First-principles data

S migration along the Σ9 (114)[11̄0] symmetrical tilt grain boundary in fcc Ir; r2SCAN (remark: this method missed its lab check); energy of the substitutional S above the most stable state of S there 0.06 eV; energy of the pair of substitutional S and a vacancy on Ir sites above the most stable state of S there 0.20 eV; energy of the S interstitial or interstitialcy above the most stable state of S there 0.00 eV